{"compound": "Pt1 Se1 Te1", "space_group": "P3m1, #156", "system": "P3m1 chemical order, 100% hetero-pairs", "method": "PET-OMAD-S (machine-learned potential)", "remark": "doubtful: it includes the strain energy of another functional's geometry", "total energy with respect to the P-3m1 configuration with 50% unlike-atom pairs [meV atom⁻¹]": -5.927}
{"compound": "Fe1 Mo2", "space_group": "P-3m1, #164", "system": "P-3m1 chemical order, 67% hetero-pairs", "method": "LDA", "remark": "doubtful: it includes the strain energy of another functional's geometry", "total energy with respect to the P-3m1 configuration with 50% unlike-atom pairs [meV atom⁻¹]": 3.224}